cubic boron arsenide in F-43m, rhodium atom occupying a boron lattice site (Rh_B) / HSE06 (remark: less sure for a partly filled d or f shell) / transition level above valence band (+1/0): 0.60 eV / transition level below conduction band (+1/0): 1.22 eV / transition level above valence band (0/-1): 1.47 eV / transition level below conduction band (0/-1): 0.36 eV
Bi3SbTe6 in R-3m, interstitial Li, an ordered alloy / r²SCAN+rVV10 with HSE06 band edges + a hydrogenic model with r²SCAN's band mass (remark: a lower state may be missing; spin-orbit coupling matters here, and is left out; this method missed its lab check) / transition level above valence band (+1/0): 0.70 eV / transition level below conduction band (+1/0): 0.00 eV
Si2CN4 (silicon carbodiimide nitride) in Aea2, titanium atom occupying a carbon lattice site (Ti_C) / r²SCAN with HSE06 band edges (remark: less sure for a partly filled d or f shell; a charge may not be stable; the carriers may be the host's own; the host's gap may be too narrow; this method missed its lab check) / transition level above valence band (+2/+1): 0.01 eV / transition level below conduction band (+2/+1): 5.76 eV
normal spinel magnesium aluminate, platinum atom occupying a magnesium lattice site (Pt_Mg) / DD-RSH-CAM (remark: spin-orbit coupling matters here, and is left out; less sure for a partly filled d or f shell; the host's gap may be too wide) / transition level above valence band (+3/+1): 1.74 eV / transition level below conduction band (+3/+1): 7.50 eV / transition level above valence band (+1/0): 4.14 eV / transition level below conduction band (+1/0): 5.10 eV / transition level above valence band (0/-1): 5.93 eV / transition level below conduction band (0/-1): 3.31 eV
Al7BN8 in Cm, silver atom occupying a boron lattice site (Ag_B), an ordered alloy / HSE06 (remark: less sure for a partly filled d or f shell; the host's gap may be too narrow) / transition level above valence band (+1/0): 0.56 eV / transition level below conduction band (+1/0): 4.49 eV / transition level above valence band (0/-1): 1.11 eV / transition level below conduction band (0/-1): 3.93 eV / transition level above valence band (-1/-2): 1.93 eV / transition level below conduction band (-1/-2): 3.12 eV
Ga-substitutional As in freestanding ML GaSe / r²SCAN+rVV10 (remark: such values missed their lab check) / transition level above valence band (+2/+1): -0.19 eV / transition level below conduction band (+2/+1): 2.78 eV / transition level relative to the vacuum level (+2/+1): -6.27 eV / transition level above valence band (+1/0): 0.47 eV / transition level below conduction band (+1/0): 2.12 eV / transition level relative to the vacuum level (+1/0): -5.62 eV
zircon (ZrSiO4), magnesium at an interstitial site (Mg_i) / G₀W₀@r²SCAN + r²SCAN relaxation energies (remark: the carriers may be the host's own; a lower state may be missing; a charge may not be stable; the host's gap may be too narrow; the carriers probably lie mostly on the host's atoms; not converged with the cell's size; not checked against measurements) / transition level above valence band (+2/+1): 5.88 eV / transition level above valence band (+1/0): 5.50 eV
wurtzite GaN in P63mc, B on Ga's site next to a vacancy of N, net spin 0 μB at charge +3 and 1 μB at charge +2 / HSE06 (remark: one charge is never the lowest (negative U)) / transition level above valence band (+3/+2): 0.89 eV / transition level below conduction band (+3/+2): 2.32 eV
ordered Ga0.25Al0.75P in P-43m, silver atom occupying a gallium lattice site (Ag_Ga), an ordered alloy / HSE06 (remark: less sure for a partly filled d or f shell) / transition level above valence band (+1/0): 0.15 eV / transition level below conduction band (+1/0): 2.15 eV / transition level above valence band (0/-1): 0.70 eV / transition level below conduction band (0/-1): 1.60 eV / transition level above valence band (-1/-2): 1.21 eV / transition level below conduction band (-1/-2): 1.09 eV
interstitially incorporated Co in amorphous Al2SiO5, mean over cells' lowest sites / r²SCAN (remark: not checked against measurements; a learned potential made the glass; charge or spin leaves the guest in some cells; inside a band) / transition level above valence band (+3/+2): -0.48 eV
ordered Mg0.5Zn0.5O in Pmc21, tungsten atom occupying a zinc lattice site (W_Zn), an ordered alloy / G₀W₀@r²SCAN + r²SCAN relaxation energies (remark: spin-orbit coupling matters here, and is left out; less sure for a partly filled d or f shell; an unsure finite-size correction; the host's gap may be too narrow; not converged with the cell's size; not checked against measurements) / transition level above valence band (+4/+3): 1.38 eV
ordered Mg0.5Zn0.5Se in P-4m2, silver atom occupying a zinc lattice site (Ag_Zn), an ordered alloy / HSE06 (remark: less sure for a partly filled d or f shell; the host's gap may be too narrow) / transition level above valence band (0/-1): 0.70 eV / transition level below conduction band (0/-1): 2.24 eV
4H-silicon carbide, complex formed by a phosphorus atom occupying a carbon lattice site and a carbon interstitial (P_C–C_i), on the hexagonal site of C, net spin 1 μB at charge 0 and 0 μB at charge -1 / DD-r²SCAN / transition level above valence band (0/-1): 2.48 eV / transition level below conduction band (0/-1): 1.02 eV
zinc-blende Si0.5Ge0.5, gold atom occupying a silicon lattice site (Au_Si), an ordered alloy, in its lowest form at each charge / r²SCAN (remark: the spin is unsure; not checked against measurements) / transition level above valence band (+1/0): 0.12 eV / pressure coefficient of the transition level's height above the valence band (+1/0): -1 meV/GPa / pressure coefficient of the transition level's depth below the conduction band (+1/0): -17 meV/GPa
InGaZnO4 (IGZO) in P2/m, complex formed by a gallium-on-zinc antisite and an indium vacancy (Ga_Zn–V_In), with its cations ordered, on the In site with 6 O neighbours at a mean 2.19 Å, net spin 2 μB at charge +2 and 1 μB at charge +1 / HSE06 (remark: the same atoms are lower as another defect) / transition level above valence band (+2/+1): 0.60 eV / transition level below conduction band (+2/+1): 2.42 eV
alpha-quartz SiO2 in P3221, C on O's site next to Ga on Si's site, in its lowest form at each charge / HSE06 (remark: not checked against measurements) / transition level above valence band (0/-1): 4.01 eV / pressure coefficient of the transition level's height above the valence band (0/-1): 187 meV/GPa / pressure coefficient of the transition level's depth below the conduction band (0/-1): -82 meV/GPa
(Fe_MoV_Se) pair in suspended monolayer 2H-MoSe2 / r²SCAN+rVV10 + spin-orbit coupling (remark: such values missed their lab check) / transition level above valence band (+1/0): 0.10 eV / transition level below conduction band (+1/0): 1.36 eV / transition level relative to the vacuum level (+1/0): -5.38 eV / transition level above valence band (0/-1): 1.04 eV / transition level below conduction band (0/-1): 0.43 eV / transition level relative to the vacuum level (0/-1): -4.44 eV
cuprite (copper(I) oxide), complex formed by a nitrogen atom occupying an oxygen lattice site and a nitrogen atom occupying an oxygen lattice site (N_O–N_O), in its lowest form at each charge / r²SCAN (remark: the spin is unsure; not checked against measurements) / transition level above valence band (0/-1): 0.26 eV / pressure coefficient of the transition level's height above the valence band (0/-1): -2 meV/GPa / pressure coefficient of the transition level's depth below the conduction band (0/-1): 20 meV/GPa
B4C (boron carbide) in Cm, silver at an interstitial site (Ag_i) / DD-RSH-CAM (remark: a lower state may be missing; less sure for a partly filled d or f shell; this method missed its lab check) / transition level above valence band (+1/-1): 2.76 eV / transition level below conduction band (+1/-1): 1.26 eV
α-aluminium fluoride in R-3c, erbium atom occupying an aluminum lattice site (Er_Al) / DD-RSH-CAM (remark: the host's gap may be too wide; 4f levels left out) / transition level above valence band (+1/0): 3.35 eV / transition level below conduction band (+1/0): 12.17 eV
paraguanajuatite (bismuth(III) selenide), boron at an interstitial site (B_i) / DD-RSH-CAM (remark: a lower state may be missing; spin-orbit coupling matters here, and is left out; this method missed its lab check) / transition level above valence band (+3/+1): 0.72 eV / transition level below conduction band (+3/+1): 0.03 eV
zinc-blende CdTe in F-43m, Ni on Cd's site, net spin 2 μB at charge 0 and 1 μB at charge -1 / DD-r²SCAN / transition level above valence band (0/-1): 1.40 eV / transition level below conduction band (0/-1): 0.40 eV [measured: CdTe (F-43m): defect level below the conduction band = 0.92 eV (for Ni, deep acceptor, Cd site)]
Al at the Sn site of monolayer SnSe in its puckered, phosphorene-type phase (free-standing) / dielectric-dependent range-separated hybrid r²SCAN (remark: such values missed their lab check) / transition level above valence band (+1/0): 1.27 eV / transition level below conduction band (+1/0): 0.92 eV / transition level relative to the vacuum level (+1/0): -3.81 eV
alpha-aluminum oxide, tantalum atom occupying an aluminum lattice site (Ta_Al), net spin 1 μB at charge -3 and 0 μB at charge -4, in a metastable form at charge -3 / DD-r²SCAN (remark: one charge is never the lowest (negative U); an unsure charge correction) / transition level above valence band (-3/-4): 8.20 eV / transition level below conduction band (-3/-4): 1.95 eV